Calculated properties

compound, symmetry, system, theory, DOS near EF (about ±0.4 eV) [states/eV per atom]
Y₄Zn₃Al, "Pmmm, no. 47", -, r²SCAN+SOC, 0.688
TaS₂, "R3̄m, no. 166", "substitutional Ga impurity at the Ta site, 1 in 8", r²SCAN+D3(BJ), 0.396